{"compound": "α-cristobalite SiO2(101) with 4.9 single silanols per nm²", "system": "reaction O-GaEt2* + H → O-GaEt(CH2CH2)* + H2 (hydrogen abstraction by a radical; following O-H* + GaEt3 → O-GaEt2* + C2H6; the grafted Ga is bonded to one O and one OH of the surface), 1.63 nm² cell", "method": "r2SCAN+rVV10", "vacuum-referenced highest occupied level of the reacted slab once any volatile product has desorbed [eV]": -4.23, "E_LUMO − E_vac of the slab after reaction, with any gaseous byproduct removed [eV]": -1.68, "net change over the step in the simulation cell's out-of-plane dipole (positive outwards, initial surface to final surface, any gas-phase product removed) [e Å]": -0.02}
{"compound": "NH2/NH-terminated β-Si3N4(0001) (6.0 NH2/nm², 6.0 NH/nm²)", "system": "etch step (*N)2(*NH)Zr(NH2) + HF(g) + H2O(g) → (*N)2(*NH)ZrF + H2O(g) + NH3(g) (HF replacing NH2, with H2O as the proton's relay; Zr in place of the reacting Si atom; the site also has a dative bond to *NH), in-plane cell area of 1.50 nm²", "method": "r2SCAN+rVV10", "highest occupied level of the slab relative to the vacuum level before reaction [eV]": -4.28, "vacuum-aligned LUMO level of the starting slab [eV]": -0.63, "vacuum-referenced energy of the slab's highest occupied state after reaction and desorption of any volatile product [eV]": -4.55, "vacuum-referenced energy of the slab's lowest unoccupied state after reaction and desorption of any volatile product [eV]": -0.72}